- MgCdZr2Zn2 (Imma, orthorhombic): AM05 (remark: doubtful: it includes the strain energy of another functional's geometry) mixing energy relative to MgZrZn and CdZrZn in the P4/nmm structure -24.20 meV per atom
- MgCd3Zr4Zn4 (I4mm, tetragonal): AM05 (remark: doubtful: it includes the strain energy of another functional's geometry) mixing energy relative to MgZrZn and CdZrZn in the P4/nmm structure -16.14 meV per atom